Computed values

Calculations on Sn2GeSi (space group Pm) with HSE03 (remark: doubtful: the step to a band edge, which was taken from another method's bands, may not hold here) yield a calculated energy band gap of 0.00 eV.